First-principles data

r²SCAN run on intermetallic Zr6RhAu (No. 200) finished: unscreened plasma energy of free electrons = 3.76 eV, lowest plasmon = 16.01 eV, plasmonic quality −ε1/ε2 at 633 nm = 0.36, sunlight absorbed by an opaque piece = 33 %, daylight through a 10 nm film = 17 %, mean interband ε2 from 800 to 2500 nm = 54
r²SCAN run on Hf6PtSn2 (P-62m) finished: reflectance (450 nm) = 49 %, reflectance (550 nm) = 52 %, reflectance (633 nm) = 56 %, reflectance (650 nm) = 56 %
r²SCAN run on intermetallic Rh6Ir2Pt (No. 12) finished: states at the Fermi level = 1.19 per eV per atom
r2SCAN+rVV10 run on hafnium tantalum selenide (HfTaSe4) (No. 10) finished: interband ε2 (0.5 eV) = 1.7, interband ε2 (0.75 eV) = 1.7, interband ε2 (1 eV) = 3.5, interband ε2 (1.25 eV) = 5.6, interband ε2 (1.5 eV) = 7.8, interband ε2 (2 eV) = 9.8
r²SCAN run on magnesium aluminum antimonide (Mg14AlSb) (No. 38) finished: electrons per atom (filled shells, Al 3p) = 3.1, band centre from the Fermi level (filled shells, Al 3p) = -2.94 eV, electrons per atom (filled shells, Sb 5s) = 1.8, band centre from the Fermi level (filled shells, Sb 5s) = -9.77 eV, electrons per atom (filled shells, Sb 5p) = 4.4, band centre from the Fermi level (filled shells, Sb 5p) = -3.59 eV
r²SCAN run on intermetallic TbPdGa2 (No. 63) finished: field gradient Vzz (Pd) = -4.27 ×10²¹ V/m², field gradient's asymmetry (Pd) = 0.77, quadrupole coupling size (Pd) = 68.2 MHz, highest NQR line (Pd) = 18.7 MHz, field gradient Vzz (Ga) = 3.87 ×10²¹ V/m², field gradient's asymmetry (Ga) = 0.24
r2SCAN+rVV10 run on ordered Ba0.5Sr0.5RhGe (No. 99) finished: unscreened plasma energy of free electrons = 2.67 eV, least unscreened plasma energy over polarisations = 2.48 eV, lowest plasmon = 9.41 eV, plasmonic quality −ε1/ε2 at 633 nm = 0.11, sunlight absorbed by an opaque piece = 53 %, daylight through a 10 nm film = 42 %
r2SCAN+rVV10 run on C4H14Cl2N2O6Zn (C2/c) finished: electron density of states mass = 4.7 m_e, effective density of conduction states at 300 K = 2.5e+20 per cm³, distance to the next conduction band = 0.06 eV, hole mass = 10 m_e, hole density of states mass = 12 m_e, effective density of valence states at 300 K = 1e+21 per cm³